Calculated properties

## glassy InGaZnO₄, Zn atom (bonded to 4 O; 2.63 Å from the defect) at an O vacancy holding two H (charge +2; as one H on metal and a hydroxyl; the missing O was bonded to 1 In, 1 Ga and 1 Zn; nearest metals Ga at 1.8 Å, In at 2.4 Å, Zn at 2.5 Å, Zn at 3.0 Å and Ga at 3.6 Å)
HSE06 on r2SCAN geometries results
remark: such values missed their lab check; a learned potential made the glass; the sign means little, as η is near 1
quadrupole coupling C_Q of ⁶⁷Zn: -12.4 MHz

## indium zinc oxide (amorphous, 1 In per 3 Zn), Zn atom (bonded to 4 O; 2.29 Å from the defect) at interstitial H (charge +1; as a hydroxyl; nearest metals Zn at 2.3 Å, Zn at 2.4 Å, Zn at 2.5 Å, Zn at 2.6 Å and Zn at 2.7 Å)
HSE06 on r2SCAN geometries results
remark: such values missed their lab check; a learned potential made the glass
quadrupole coupling C_Q of ⁶⁷Zn: -24.4 MHz

## amorphous oxide with a metal composition of In:Ga:Zn = 2:1:2, Zn atom (bonded to 4 O at 1.87 to 2.12 Å), non-defective cell, melt-quench realization 2
LAK on r2SCAN geometries results
remark: such values missed their lab check; a learned potential made the glass; the sign means little, as η is near 1
quadrupole coupling C_Q of ⁶⁷Zn: 33.7 MHz

## indium zinc oxide (amorphous, 1 In per 5 Zn), Zn atom (bonded to 4 O; 3.38 Å from the defect) at an O vacancy holding one H (charge -1; as H on metal; the missing O was bonded to 4 Zn; nearest metals Zn at 1.8 Å, Zn at 1.9 Å, Zn at 2.4 Å, Zn at 2.6 Å and Zn at 3.2 Å)
HSE06 on r2SCAN geometries results
remark: such values missed their lab check; a learned potential made the glass; it may ionize in a larger cell; metals trap two of the electrons, and in HSE06 such forms are almost never as stable as charge +1
quadrupole coupling C_Q of ⁶⁷Zn: -17.8 MHz

## amorphous oxide with a metal composition of In:Ga:Zn = 1:1:4, Zn atom (bonded to 4 O; 3.81 Å from the defect) at an O vacancy (charge +2; the missing O was bonded to 2 Ga and 1 Zn; nearest metals Zn at 2.6 Å, Ga at 3.0 Å, Zn at 3.1 Å, Ga at 3.1 Å and In at 3.1 Å)
LAK on r2SCAN geometries results
remark: such values missed their lab check; a learned potential made the glass; includes a lasting rearrangement of the glass
quadrupole coupling C_Q of ⁶⁷Zn: 18.5 MHz

## amorphous oxide with a metal composition of In:Ga:Zn = 4:2:3, Zn atom (bonded to 4 O at 1.89 to 2.11 Å), non-defective cell, melt-quench realization 3
r2SCAN with semicore states results
remark: such values missed their lab check; a learned potential made the glass; the sign means little, as η is near 1
quadrupole coupling C_Q of ⁶⁷Zn: -26.1 MHz

## amorphous oxide with a metal composition of In:Ga:Zn = 2:1:1, Zn atom (bonded to 4 O at 1.94 to 2.09 Å), non-defective cell, melt-quench realization 5
DFT-r2SCAN results
remark: such values missed their lab check; a learned potential made the glass
quadrupole coupling C_Q of ⁶⁷Zn: 20.7 MHz
field-gradient asymmetry η: 0.79

## amorphous In-Ga-Zn oxide (In:Ga:Zn = 3:2:1), Zn atom (bonded to 5 O at 1.89 to 2.42 Å), defect-free, quenched sample 1
DFT-r2SCAN results
remark: such values missed their lab check; a learned potential made the glass
quadrupole coupling C_Q of ⁶⁷Zn: -24.6 MHz
field-gradient asymmetry η: 0.71

## amorphous oxide with a metal composition of In:Ga:Zn = 1:3:6, Zn atom (bonded to 4 O; 4.00 Å from the defect) at interstitial H (charge +1; as a hydroxyl; nearest metals Zn at 2.4 Å, Zn at 2.5 Å, Zn at 2.5 Å, Zn at 2.6 Å and Ga at 2.8 Å)
DFT-r2SCAN results
remark: such values missed their lab check; a learned potential made the glass
quadrupole coupling C_Q of ⁶⁷Zn: 36.8 MHz
field-gradient asymmetry η: 0.42

## amorphous oxide with a metal composition of In:Ga:Zn = 1:1:2, Zn atom (bonded to 4 O; 3.05 Å from the defect) at interstitial H (charge -1; as H on metal; nearest metals Zn at 1.7 Å, Ga at 1.7 Å, Zn at 2.9 Å, Zn at 3.0 Å and In at 3.3 Å)
DFT-r2SCAN results
remark: such values missed their lab check; a learned potential made the glass; usually not the lowest form at this charge; includes a lasting rearrangement of the glass
quadrupole coupling C_Q of ⁶⁷Zn: 33.0 MHz
field-gradient asymmetry η: 0.07

## gallium zinc oxide (amorphous, 1 Ga per 2 Zn), Zn atom (bonded to 4 O; 2.37 Å from the defect) at interstitial H (charge -1; as a hydroxyl; nearest metals Zn at 2.4 Å, Ga at 2.4 Å, Zn at 2.4 Å, Zn at 2.7 Å and Zn at 2.7 Å)
LAK on r2SCAN geometries results
remark: such values missed their lab check; a learned potential made the glass; metals trap two of the electrons, and in HSE06 such forms are almost never as stable as charge +1
quadrupole coupling C_Q of ⁶⁷Zn: 33.7 MHz

## indium zinc oxide (amorphous, 1 In per 1 Zn), Zn atom (bonded to 4 O; 3.40 Å from the defect) at an O vacancy (charge +2; the missing O was bonded to 3 In and 2 Zn; nearest metals In at 2.0 Å, In at 2.4 Å, Zn at 2.5 Å, Zn at 2.7 Å and In at 2.7 Å)
DFT-r2SCAN results
remark: such values missed their lab check; a learned potential made the glass
quadrupole coupling C_Q of ⁶⁷Zn: 25.4 MHz
field-gradient asymmetry η: 0.58